First-principles data

wurtzite GaN (P63mc), vacancy of N next to interstitial H, charge +1, spin 1/2, about Cs symmetry, nucleus: Ga with 4 N at 1.94 to 1.95 Å, 3.12 Å from the atom with the most spin, mean of 2 alike; HSE06 (remark: this charge is never the stable one); site spin magnetisation (Voronoi-cell integration) 0.007 electrons; s-orbital spin population in the atom's PAW sphere 0.003 electrons; p-orbital spin population in the atom's PAW sphere 0.004 electrons; d-orbital spin population in the atom's PAW sphere 0.001 electrons
monoclinic hafnium oxide, fluorine–hydrogen complex (F(O)–H(i)), charge -1, spin 1/2, on the O site with 3 Hf at a mean 2.08 Å, about C1 symmetry, nucleus: Hf with 7 O at 2.07 to 2.30 Å, 3.25 Å from the atom with the most spin; PBEsol on HSE06 geometries (remark: this charge is never the stable one); site spin magnetisation (Voronoi-cell integration) 0.175 electrons
amorphous InGaZnO4 (cooled at 270 K/ps), O atom (bonded to 2 In and 1 Ga; 3.30 Å from the defect) at interstitial H (charge +1; as a hydroxyl; nearest metals Zn at 2.4 Å, Zn at 2.5 Å, Ga at 2.6 Å, In at 2.8 Å and Zn at 2.8 Å); r²SCAN (remark: such values missed their lab check; a learned potential made the glass; includes a lasting rearrangement of the glass); nuclear quadrupole coupling constant C_Q of ¹⁷O 5.00 MHz; EFG asymmetry parameter η 0.53
the third transition state in the aqueous cleavage of the Ge-Ge bond of GeF3-GeH3 (a cluster model of germanium) by water, 3 further explicit waters, in pure water, associative path; at this point: Ge-Ge breaks and 2 H transfers; ωB97M-V/SMD//B3LYP-D4; WBI of the Ge–Ge bond to the leaving group 0.09; net atomic charge of the germanium centre from intrinsic atomic orbitals 1.86 e; IAO charge on the leaving Ge -0.31 e
θ-TaN (P-6m2), r2SCAN structure; r2SCAN with spin–orbit coupling (remark: its Fermi surface is small, so slight doping could change this greatly); ρλ along the a axis at constant λ 620 ×10⁻¹⁶ Ω m²; ρ₀λ product along c (constant mean free path approximation) 820 ×10⁻¹⁶ Ω m²; product of bulk resistivity and electron mean free path ρ0λ (constant λ, conductivity averaged over directions) 675 ×10⁻¹⁶ Ω m²
NH3-assisted hydrolysis of the Si–Si bond in the silicon cluster model Si(SiH3)(OH)2-SiH3 in aqueous solution, with 3 extra explicit water molecules and 1 M etchant, via an associative route; ωB97M-V/C-PCM//B3LYP-D4 (remark: this method missed its lab check); ΔG‡ at 25 °C (maximum rise in G from the reactants or any prior minimum) 53.9 kJ/mol; decadic logarithm of the Eyring–Polanyi rate per bond in s⁻¹ at 25 °C with etchant at 1 mol dm⁻³ 3.3
AlBr adsorbed on Mo(110); RPBE//rev-vdW-DF2 (remark: the same calculation in rev-vdW-DF2 missed its lab check; some starts fell apart, so it may be short-lived); E_ads (negative if bound) -2.41 eV; formation energy with Al(s), HBr(g) and H2(g) as reference states -2.10 eV
ditungsten carbide (W2C) (P-31m, #162), interstitial hydrogen (H(i)) diffusion, highest-energy TS for 3D migration, H coordination: 4 W + 3 C; r²SCAN; minimum H-W distance 1.76 Å; minimum H-C distance 2.09 Å; distance from H to the nearest ideal W lattice site 1.71 Å; H hop length 2.71 Å
a free-standing (110) film of 6 cation layers cut from tetragonal (P42/nmc) ZrO2, indexed on a 3.6 × 3.6 × 5.2 Å cell, with 1 × (O replaced by NH) on each face per 26 Å² cell; r2SCAN on r2SCAN+rVV10 geometries (remark: not checked against measurements; it may have no barrier to the lower form; sensitive to the arrangement of H; only metastable); absolute vacuum-level difference between the two surfaces 0.01 eV
amorphous In-Ga-Zn oxide (In:Ga:Zn = 10:1:1), O atom (neighbours In at 2.13 Å (which has 5 O), In at 2.15 Å (6 O), In at 2.19 Å (5 O), Zn at 2.24 Å (4 O)), defect-free, quenched sample 2, 1 eV broadening, energy scale calibrated to ZnO's measured peak; r2SCAN with a full core hole (remark: not checked against measurements; a learned potential made the glass); O K-edge absorption cross section at the 1st of 2 peaks 1.14 Mb; σ_peak (O K-edge, 2nd of 2 peaks) 0.74 Mb
Hf2Si2O5N2 (amorphous), reaction Hf-N + HF → Hf-F + H-N of one molecule with one Hf-N bond, for a representative 2.22 Å bond between the Hf under attack (bound to 3 O, 4 N) and the leaving-group N (bound to 4 Hf, at 94°, 112° and 113° to the bond); r2SCAN+rVV10 (remark: this method missed its lab check on reaction energies; a learned potential made the glass; other bonds change too; the search is unsure in glasses with a metal; the molecule splits at another bond first; the attacked bond doesn't fully break); overall reaction energy from the free gas molecule and guest-free glass to the product (negative if downhill) -0.77 eV
neutral Ne atom interacting with a neutral Hf atom in vacuum, state: lowest found, energy reference: free atoms; scalar-relativistic LDA (remark: not checked against measurements; lacks spin-orbit coupling, which matters here); energy relative to the separated atoms at R = 1.4 Å 11.93 eV; energy relative to the separated atoms at R = 1.5 Å 7.522 eV; energy relative to the separated atoms at R = 1.6 Å 4.794 eV; energy relative to the separated atoms at R = 1.8 Å 1.992 eV; energy relative to the separated atoms at R = 2 Å 0.857 eV; energy relative to the separated atoms at R = 2.2 Å 0.376 eV
gaseous IrCp(C2H4)(CO), name: carbonyl(cyclopentadienyl)(ethylene)iridium; binary-encounter-Bethe (BEB) theory on Hartree-Fock orbitals with an ωB97M-V threshold (remark: not checked against measurements; Hartree-Fock's electronic state may differ from DFT's); electron-impact ionization rate constant (Maxwellian EEDF, Te = 2 eV) 9.7e-16 m³/s; electron-impact ionization rate constant (Maxwellian EEDF, Te = 3 eV) 6.1e-15 m³/s; electron-impact ionization rate constant (Maxwellian EEDF, Te = 5 eV) 3.4e-14 m³/s; electron-impact ionization rate constant (Maxwellian EEDF, Te = 10 eV) 1.7e-13 m³/s
OH-terminated amorphous SiO2 (4.1 OH nm⁻²), tris(acetylacetonato)iridium adsorbed on a full inhibitor layer of (dimethylamino)trimethylsilane (bound by SiMe3(NMe2) + H* → SiC3H9* + C2H7N; 2.8 per nm²), less one molecule per cell,, 1.45 nm² supercell; transition-state theory on rev-vdW-DF2//r2SCAN+rVV10 (remark: not checked against measurements; one patch of a glass that a learned potential made; the slab has a lower form; with estimated vibrations); decadic logarithm of the molecular desorption rate constant in s⁻¹ at 150 °C 12.0
atomic sulfur (one atom) on a freestanding monolayer h-BN nanosheet with a single N-site vacancy, the relaxed defect's two sides differ, and one is called the upper; HSE06-D3(BJ) on r2SCAN+rVV10 geometries (remark: r2SCAN+rVV10 missed the one such barrier measured; partly strain, at r2SCAN+rVV10's lattice constant); TS energy for crossing the sheet (free-atom reference) -4.36 eV; energy relative to an adatom on the pristine sheet (at the transition state for passing through) -3.58 eV
reaction MoCp2* → Mo(cyclo[CCHCHCHCH])(Cp)* + H* on Mo/N-terminated β-Mo2N(001); harmonic transition-state theory on r2SCAN+rVV10//rev-vdW-DF2 (remark: the same calculation in rev-vdW-DF2 missed its lab check on barriers); log₁₀ of the forward rate constant kf (s⁻¹) at 200 °C 12.2; log₁₀ of the forward rate constant kf (s⁻¹) at 300 °C 12.3; log₁₀ of the forward rate constant kf (s⁻¹) at 400 °C 12.3; base-10 logarithm of the per-site reverse rate constant in s⁻¹ at 300 °C and unit coverages 6.0
H interstitial near the Si(001) interface with Si4O5N2, 2.4 Å on the Si side of interface 1, coordinated by 2 Si at charge +1 and by 1 Si at charge -1; TASK (remark: one site in one model; shallow levels aren't counted; its depth differs with its charge); stable charge state at the Si VBM 1 e; stable charge state with the Fermi level at the conduction band minimum of Si -1 e
gaseous RuH2F2⁺, quartet, rearranged, cation of: difluorodihydridoruthenium; ωB97X-D3(BJ); zero-point energy correction 0.544 eV; lowest normal-mode frequency (harmonic) 116 cm-1; maximum harmonic wavenumber ν̃_max 3876 cm-1
clean Si(111)-2×2 with adatoms, band of the wag of BH2 bonded to Si (one mode per cell) at the reacting site after the step BH3(g) → BH2* + H* (at an adatom and the nearest rest atom (bare Si and bare Si)), cell area 1.5 nm²; rev-vdW-DF2 (remark: not checked against measurements; the product may have lower forms); integrated IR absorption intensity per cell, polarised along the surface normal 2.7 km/mol
bare (0001) face of ruthenium, tetrakis(ethylmethylamido)hafnium adsorbed on a full inhibitor layer of butanal (bound by butanal → C4H7O* + ½ H2; 3.8 per nm²), less one molecule per cell,, 1.57 nm² supercell; r2SCAN+rVV10 (remark: not checked against measurements); molecular adsorption energy (negative if bound) -1.21 eV
Al0.67Sc0.33N (wurtzite), Lu content 8.33% of cation sites, zero external stress, single Al28Sc16Lu4N48 SQS cell, lowest-lying free (unconstrained) switching path found, 48-f.u. cell; r2SCAN+rVV10; VTS per cation 23.72 Å³; axial ratio c/a at the transition state 1.422; theoretical bandgap energy (at the transition state) 2.50 eV
gaseous Au(OH), name: hydroxogold; ωB97M-V without VV10//ωB97X-D3(BJ) (remark: not checked against measurements); static electronic polarizability (αxx + αyy + αzz)/3 5.54 Å³
pristine (0001) facet of α-phase Al2O3, O atom (bonded to O and Al of the surface) of adsorbed atomic O, adsorbed at a surface density of 0.73 × 10¹⁴ per cm²; r2SCAN ΔSCF on r2SCAN+rVV10 geometries; O 1s initial-state shift vs. the substrate line 1.63 eV
bare (110) face of tungsten, reaction Hf(MeCp)2Me(OMe) → C14H19HfO* + H* (by C-H scission; Hf(MeCp)2Me(OMe) = methoxo(methyl)bis(methylcyclopentadienyl)hafnium) at a full inhibitor layer of acetic acid (bound by AcOH → C2H3O2* + ½ H2; 7.4 per nm²), less one molecule per cell,, A = 1.48 nm², P = 10 Pa; transition-state theory on rev-vdW-DF2//r2SCAN+rVV10 (remark: not checked against measurements; a product has no bond to the surface, and might desorb; an unconfirmed saddle; with estimated vibrations); log10 of the reverse rate constant in s⁻¹ at 250 °C 1.9